an O vacancy with added N near the interface of monoclinic HfO2(001) on amorphous SiO2 (0.2 Å into the monoclinic HfO2 from interface 1) was studied in hybrid DFT (HSE06) (remark: one site in one model; a lower electronic state wasn't relaxed; includes a wider rearrangement of the stack; this method missed its lab check), where its transition level above valence band of monoclinic HfO2 (+3/+2) equals 1.44 eV.